Simulation summary

Task: estimate the TASK result for Mg2In3GaO8 (space group R-3m) (-3.6% biaxial strain in the (11-20) plane, other dimensions held).
Answer: calculated smallest direct gap 4.254 eV